crystal	symmetry	case	functional	result
AgBaF$_{6}$Hg	P1	-	hybrid DFT (HSE06)	computed direct gap E$_{g}$^dir 3.54 eV; computed band gap including spin-orbit coupling 3.01 eV
Bi3GaS6	Cmc21	-	hybrid DFT (HSE06)	computed direct gap E$_{g}$^dir 2.30 eV; computed band gap including spin-orbit coupling 1.51 eV; computed minimum direct band gap with spin-orbit coupling 1.63 eV
La2InF2	I4/mmm	-	DFT (r2SCAN)	nearest-neighbour bond length d(La–F) 2.55 Å; nearest-neighbour bond length d(La–In) 3.44 Å
H$_{2}$I$_{2}$Sn	C2/m	tin-119 Mössbauer spectra	r2SCAN+rVV10	Sn IS vs. CaSnO$_{3}$ or SnO$_{2}$ 3.56 mm/s; quadrupolar splitting for Sn 0.84 mm/s; main component V$_{zz}$ of the EFG tensor at Sn -9.82 ×10²¹ V/m²; asymmetry parameter of the electric field gradient at Sn 0.48
BaF$_{6}$Pu	Fm$\bar{3}$m	-	DFT (r2SCAN)	mean atomic volume 27 A^3/atom
C16H12O2S	P-1	-	r2SCAN+rVV10	energy offset between the first and second valence bands 0.16 eV
Ta2PtAl3	P63/mmc	-	DFT (r2SCAN)	computed band gap including spin-orbit coupling 0.00 eV
Ag$_{5}$Ga$_{3}$Sr$_{2}$	P$\bar{4}$m2	-	DFT (r2SCAN)	average Bader charge of Sr 1.41 e; average Bader charge of Ag -0.41 e; average Bader charge of Ga -0.25 e
B$_{4}$O$_{7}$V	Cmcm	-	r2SCAN+U	number of electrons in occupied 3d states per V atom 3.4; centre of gravity of the occupied V 3d states with respect to the top of the valence band -0.90 eV; number of electrons in occupied 2p states per B atom 1.0; centre of gravity of the occupied B 2p states with respect to the top of the valence band -8.92 eV; number of electrons in occupied 2p states per O atom 4.7; centre of gravity of the occupied O 2p states with respect to the top of the valence band -6.51 eV
SrGd2Al2O7	I4/mmm	-	DFT (r2SCAN)	average Bader charge of Sr 1.60 e; average Bader charge of Gd 2.12 e; average Bader charge of Al 2.59 e; average Bader charge of O -1.58 e
Br$_{4}$MnSr	Cccm	-	r2SCAN+U+rVV10 shifted to the HSE06 gap	lowest photon energy with direct absorption coefficient α$_{dir}$ ≥ 1 μm⁻¹ 5.10 eV; computed absorption threshold measured from the band-gap energy 0.49 eV; lowest photon energy with direct absorption coefficient α$_{dir}$ ≥ 10 μm⁻¹ 5.66 eV; direct absorption coefficient at 589 nm 0.00 per μm; theoretical maximum power conversion efficiency of a 0.5 μm thick solar cell from direct absorption 0.0 %
Sc$_{2}$Te$_{4}$Ti	C2/m	-	r2SCAN+rVV10 shifted to the HSE06 gap	long-wavelength limit of the optical refractive index n$_{∞}$ 3.66; high-frequency dielectric constant ε$_{∞}$ 13.4; refractive index at 589 nm 3.19; Δn (long-wavelength limit) 0.618; birefringence at 589 nm 0.495; lowest photon energy with direct absorption coefficient α$_{dir}$ ≥ 1 μm⁻¹ 1.06 eV
MnO$_{6}$RuSr$_{2}$	I4/m	-	r2SCAN+U	log-log slope of magnetic moment versus volume 0.40; bulk modulus −V(∂P/∂V) 150 GPa
MgIn5	Cmmm	-	DFT (r2SCAN)	average Bader charge of Mg 1.40 e; average Bader charge of In -0.28 e
F$_{8}$GaGe$_{2}$K	P$\bar{1}$	-	r2SCAN+rVV10	electron m* at 23° relative to [10$\bar{1}$] 0.65 m_e; electron effective mass at 11° from the b axis 0.79 m_e; electron m* at 14° relative to [101] 1.1 m_e
FePdAs	P21/m	-	DFT (r2SCAN)	mean atomic volume 15 A^3/atom